compound & space group & system & measured & theory & remark & result \\
\hline
KNaAsH & P3m1 & - & - & MS2 & - & computed E$_{g}$ (direct) 1.472 eV \\
rhombohedral Sn$_{5}$Si$_{3}$C$_{2}$ & #160 & - & - & HSE03 & - & DOS within ~0.2 eV of E$_{F}$ 0.423 states/eV per atom \\
La4SeO3 & Pm-3m & - & - & GGA-PBEsol & - & polycrystalline longitudinal sound velocity 5.112 km s⁻¹; polycrystalline shear wave velocity 2.851 km s⁻¹; Debye temperature Θ$_{D}$ from the average sound velocity 349.2 K \\
IBr & P21/c & on the lattice of ICl & - & HSE06+D3(BJ) & without LO-TO splitting & highest-frequency Γ mode without LO–TO splitting 248 1/cm \\
Co2Ni2AsP & Imma & - & - & MACE-MPA-0 (machine-learned potential) & doubtful: the cell and its end members may not have kept one structure & energy of mixing ΔE$_{mix}$ (reference states: CoNiP and CoNiAs, both in space group P4/nmm) 6.644 meV per atom \\
CuPt-ordered Ga2PAs & R3m & +1% biaxial strain in the (0001) plane, other dimensions held & GaP0.5As0.5 (alloy, F-43m): smallest direct gap = 2.04 eV (polycrystal, 1e+17 carriers per cm³, 300 K, electroreflectance) & TPSSh & - & computed E$_{g}$ (direct) 1.615 eV \\
cubic Mo$_{3}$Ir & #223 & 5 GPa & - & r²SCAN & - & DOS within ~0.2 eV of E$_{F}$ 1.016 states/eV per atom \\
trigonal Zr$_{3}$Nb$_{2}$WN$_{6}$ & #156 & - & - & MACE-MPA-0 (machine-learned potential) & - & formation energy per atom -1.22 eV per atom \\